Formula  Space group  Theory  Surface energy [J/m2]
Rb₂CuVO₄(110) slab  Pmn2₁, no. 31  r2SCAN meta-GGA  0.1
Mn₂Pd₅Sn(201) slab  Pbam, no. 55  r2SCAN meta-GGA  1.4